optB88-vdW//rev-vdW-DF2 run on the reaction WCl6(g) + 3 Al(CH3)3(g) → W(s) + 3 Al(CH3)Cl2(g) + 3 C2H6(g) (remark: this method missed its lab check, putting depositions too far uphill) finished: reaction energy from total electronic energies = -6.99 eV, reaction free energy at 200 °C with each gas at 1 bar = -7.71 eV, reaction free energy at 300 °C with each gas at 1 bar = -7.89 eV, reaction free energy at 400 °C with each gas at 1 bar = -8.07 eV
rev-vdW-DF2 run on the reaction MoCl5(g) + 39/4 SiH2I2(g) → MoSi2(s) + 5/4 SiCl4(g) + 13/2 SiHI3(g) + 13/2 H2(g) (remark: this method missed its lab check, putting depositions too far uphill) finished: reaction energy from total electronic energies = -5.17 eV, reaction free energy at 200 °C with each gas at 1 bar = -6.45 eV, reaction free energy at 300 °C with each gas at 1 bar = -6.67 eV, reaction free energy at 400 °C with each gas at 1 bar = -6.91 eV